* MgCd<sub>2</sub>Zn<sub>3</sub>S<sub>6</sub> (space group P3m1, No. 156), Cl-on-S substitution (Cl<sub>S</sub>) (site 3 of 6), 1/24 substitution: r²SCAN+D4 (remark: doubtful) total spin moment per cell 0.000 μ_B, maximum site-projected spin moment 0.000 μ_B
* rutile tin dioxide, Na-on-Sn substitution (Na<sub>Sn</sub>), 25% Na doping: DFT-r2SCAN computed largest energy gap near the Fermi level 1.089 eV, computed energy gap between occupied and unoccupied states 0.000 eV; vs experiment: SnO2 (P42/mnm): band gap 3.6 eV (n-type)
* Ir<sub>8</sub>Pt(101) surface (space group I4/mmm, No. 139), 10.4-Å-thick slab: MACE-MPA-0 (machine-learned potential) E<sub>surf</sub> 2.79 J m⁻²
* AgTaO3 (space group P4/mbm), (101) surface, 6.4 Å film: DFT-PBEsol conduction band minimum below the vacuum level 4.26 eV
* LiUN<sub>2</sub>(001) surface (space group I4<sub>1</sub>/amd, No. 141), 8.3-Å-thick slab: DFT-HSE06 ionisation energy 3.23 eV
* InGa<sub>3</sub>, thin film exposing the (100) face, film thickness ca. 8 Å, Miller indices {110} in the underlying tetragonal lattice, Sn substitution at the outermost Ga positions: DFT-r2SCAN vacuum work function 4.23 eV
* ScSbSe<sub>3</sub>, atomically thin sheet: r²SCAN+rVV10 ionisation energy 5.56 eV
* O9 S2 U1 (space group P-1), N dopant on an O site (site 1 of 9), 1 out of 18: r²SCAN0 computed energy gap between occupied and unoccupied states 3.978 eV, total spin moment per cell 1 μ_B, maximum site-projected spin moment 0.477 μ_B
* Zr<sub>2</sub>VAl<sub>3</sub> (space group R-3m, No. 166), neutral vanadium on the Al site, 24-atom simulation cell: HSEsol electronic DOS in a window of about ±0.4 eV centered on the Fermi energy 0.634 states/eV per atom
* MoPt<sub>6</sub>Ni<sub>5</sub>, thin film exposing the (001) face, film thickness ca. 11 Å, Miller indices {110} in the underlying tetragonal lattice, Pd substitution at the outermost Ni positions: DFT-PBEsol average nearest-neighbor distance ⟨d<sub>NN</sub>⟩ 2.604 Å, z<sub>max</sub> − z<sub>min</sub> of the atomic positions 9.780 Å, substituent–host NN distance in the slab 2.605 Å
* Pt<sub>5</sub>AlSi (space group P4/mmm, No. 123), Cd-on-Al substitution (Cd<sub>Al</sub>), 1/4 substitution: r²SCAN+SOC (remark: doubtful) ΔE<sub>sub</sub> 2.00 eV
* Rb<sub>2</sub>TaSCl<sub>5</sub> (space group I4mm, No. 107): DFT-r2SCAN a 7.042 Å, c 10.44 Å
* Ca<sub>2</sub>Sb<sub>2</sub>O<sub>2</sub>Se<sub>3</sub> (space group C2/m, No. 12): DFT-PBEsol average volume per atom 21.3 A^3/atom
* Ta<sub>2</sub>Rh<sub>5</sub>Ni (space group Pbam, No. 55), neutral missing Ni atom (v<sub>Ni</sub>), 32-atom simulation cell: vdW-DF2 electronic DOS in a window of about ±0.4 eV centered on the Fermi energy 0.679 states/eV per atom
* MoRuAl (space group I4mm, No. 107): DFT-r2SCAN average volume per atom 14.2 A^3/atom
* WIrRh<sub>2</sub> (space group Amm2, No. 38): HISS electronic DOS in a window of about ±0.4 eV centered on the Fermi energy 0.481 states/eV per atom